DFT results

Task: estimate the AM05 result for Cu₄Pt₅Mo(1 0 1) surface (No. 123) (d_slab = 5.4 Å).
Answer: electronic DOS in a window of about ±0.2 eV centered on the Fermi energy 0.842 states/eV per atom

Q: What does DFT-PBEsol give for Co₃Zr₂Hf(101̄0) surface (No. 164) (d_slab = 3.8 Å)?
A: The mean distance to the closest neighbouring atom is 2.413 Å, the film thickness (nucleus to nucleus) is 2.704 Å and the closest atom–atom distance is 2.292 Å.